Calculated properties

| Compound | Space group | Case | Functional | Remark | Result |
|---|---|---|---|---|---|
| PbSrSe2 | R-3m | hydrogen interstitial defect (H_i) | r²SCAN+rVV10, against HSE06's band edges | - | EC − ED 0.98 eV; acceptor CTL w.r.t. VBM 1.12 eV; deepest defect level measured from the nearest band edge 0.98 eV |
| SrNaSb | P4/nmm | hydrogen interstitial defect (H_i) | r²SCAN, against HSE06's band edges | - | EC − ED 1.16 eV; interstitial hydrogen acceptor energy EA − EV 0.40 eV; deepest defect level measured from the nearest band edge 0.40 eV |
| Mg2PoSe | I-42d | substitutional lithium impurity at the magnesium site (Li_Mg) | r²SCAN+rVV10, against HSE06's band edges | - | EC − ED 2.33 eV; dopant's acceptor transition level relative to the VBM 0.93 eV; deepest defect level measured from the nearest band edge 0.93 eV |
| TlSbO3 | P-31c | Ge on Sb's site | r²SCAN+rVV10, against HSE06's band edges | - | EC − ED 3.24 eV |
| MgKSb | P4/nmm | hydrogen interstitial defect (H_i) | r²SCAN+rVV10, against HSE06's band edges | - | EC − ED 1.01 eV; interstitial hydrogen acceptor energy EA − EV 0.88 eV; deepest defect level measured from the nearest band edge 0.88 eV |
| Al2Zn2S5 | C2 | substitutional phosphorus impurity at the sulfur site (P_S) | r²SCAN+rVV10, against HSE06's band edges | - | EC − ED 4.05 eV; dopant's acceptor transition level relative to the VBM 0.98 eV; deepest defect level measured from the nearest band edge 0.98 eV |
| MoSeBr | F-43m | hydrogen interstitial defect (H_i) | r²SCAN+rVV10, against HSE06's band edges | - | EC − ED 0.72 eV; acceptor CTL w.r.t. VBM 1.00 eV; deepest defect level measured from the nearest band edge 0.72 eV |
| cesium tin triiodide | Cmcm | hydrogen interstitial defect (H_i) | r²SCAN+rVV10, against HSE06's band edges | - | EC − ED 1.29 eV; interstitial hydrogen acceptor energy EA − EV 0.82 eV; deepest defect level measured from the nearest band edge 0.82 eV |
| Ac2O2Te | I4/mmm | substitutional strontium impurity at the actinium site (Sr_Ac) | r²SCAN, against HSE06's band edges | - | EC − ED 2.93 eV; dopant's acceptor transition level relative to the VBM 0.34 eV; deepest defect level measured from the nearest band edge 0.34 eV |
| LaNaSiSe4 | Ama2 | hydrogen interstitial defect (H_i) | r²SCAN, against HSE06's band edges | - | EC − ED 1.27 eV; acceptor CTL w.r.t. VBM 1.53 eV; deepest defect level measured from the nearest band edge 1.27 eV; defect formation energy of the +1 hydrogen interstitial at the valence band edge with respect to gaseous H2 0.39 eV |
| LiAlS2 | Pna21 | P on S's site | r²SCAN, against HSE06's band edges | - | EC − ED 4.37 eV; dopant's acceptor transition level relative to the VBM 2.36 eV; deepest defect level measured from the nearest band edge 2.36 eV |
| PdP2H2 | P21/c | native hydrogen interstitial (H_i) | r²SCAN+rVV10, against HSE06's band edges | - | EC − ED 0.87 eV; interstitial hydrogen acceptor energy EA − EV 1.32 eV; deepest defect level measured from the nearest band edge 0.87 eV |
| BaBe2N2 | I4/mcm | interstitial H | r²SCAN, against HSE06's band edges | - | EC − ED 0.44 eV; acceptor CTL w.r.t. VBM 1.88 eV; deepest defect level measured from the nearest band edge 0.44 eV |
| Ag2Ba2O3 | C2/m | substitutional nitrogen impurity at the oxygen site (N_O) | r²SCAN, against HSE06's band edges | - | EC − ED 2.02 eV; acceptor CTL w.r.t. VBM 2.29 eV; deepest defect level measured from the nearest band edge 1.08 eV |
| 1T-Sc2CCl2 | - | hydrogen interstitial defect (H_i) | a hydrogen-like model (on r²SCAN+rVV10's band mass) | a hydrogen-like estimate | EC − ED 0.03 eV; deepest defect level measured from the nearest band edge 0.03 eV |
| YNaTe2 | R-3m | hydrogen interstitial defect (H_i) | r²SCAN+rVV10, against HSE06's band edges | - | EC − ED 1.12 eV; interstitial hydrogen acceptor energy EA − EV 0.73 eV; deepest defect level measured from the nearest band edge 0.73 eV |